Calculated properties

Compound	Space group	Method	Result	experiment
pyroxene-type BiGaO₃	-	DFT (r2SCAN)	density 7.80 g/cm³; energy above competing phases 16 meV/atom; cohesive energy 4.41 eV/atom	-
Zr4PdCu3	Cm	DFT (r2SCAN)	density 7.72 g/cm³; energy above competing phases 30 meV/atom; cohesive energy 5.09 eV/atom; states at Fermi level 0.71 per eV per atom	-
BaMnF₅	No. 19	r2SCAN+rVV10	density 4.93 g/cm³; energy above competing phases -36 meV/atom; cohesive energy 4.97 eV/atom	-
Ca₃AuSn₃	No. 12	DFT (r2SCAN)	density 5.79 g/cm³; energy above competing phases 0 meV/atom; cohesive energy 3.55 eV/atom; states at Fermi level 0.24 per eV per atom	-
K₂Mo₉Se₉	No. 176	DFT (r2SCAN)	density 5.57 g/cm³; energy above competing phases -1 meV/atom; cohesive energy 4.52 eV/atom	-
La₃Co₂Sn₇	No. 65	r2SCAN+rVV10	density 7.76 g/cm³; energy above competing phases 3 meV/atom; cohesive energy 4.50 eV/atom; states at Fermi level 0.61 per eV per atom	-
LiGe₂VO₆	No. 15	r2SCAN+U	density 4.37 g/cm³; energy above competing phases 13 meV/atom	-
Ca2Bi	I4/mmm	r2SCAN+rVV10	density 4.91 g/cm³; energy above competing phases -6 meV/atom; cohesive energy 3.26 eV/atom	-
manganese chromite	No. 227	r2SCAN+rVV10	density 5.02 g/cm³; energy above competing phases -35 meV/atom; cohesive energy 5.59 eV/atom	density 4.97 g/cm³ (cubic, 293 K)
Hf₂PSe₂	No. 166	r2SCAN+D4	density 8.17 g/cm³; energy above competing phases 16 meV/atom; states at Fermi level 0.25 per eV per atom	-
Ba₂Rh₅Sn₄	No. 69	DFT (r2SCAN)	density 8.30 g/cm³; energy above competing phases 22 meV/atom; cohesive energy 4.63 eV/atom; states at Fermi level 0.51 per eV per atom	-
Mn₃₁CrN₃₂	No. 139	DFT (r2SCAN)	density 6.22 g/cm³; energy above competing phases 2 meV/atom; cohesive energy 4.61 eV/atom; states at Fermi level 0.30 per eV per atom	-